Calculated properties

We ran DFT (PBEsol) on tetragonal ordered In$_{0.25}$Al$_{0.75}$P (P$\bar{4}$m2) (same cell size and shape as InGa$_{3}$P$_{4}$) and found that its m$_{h}$* (harmonic average over directions) is 0.311 m₀.